When an unsupported (011) nanosheet comprising 8 cationic layers of orthorhombic Pca21-ZrO2 (polar axis along c, under -3% biaxial strain, clean surfaces) is calculated with r²SCAN+rVV10 (remark: not checked against measurements), the ΔE_bulk of the parent crystal at the same strain vs. the strain-free m-phase (P21/c) is 107.6 meV per cation.